WGeSi (I4mm) by PBEsol → bulk modulus B 211 GPa
TaSi3C4 (P3m1) by PET-OMat-S (machine-learned potential) → bulk modulus B 199 GPa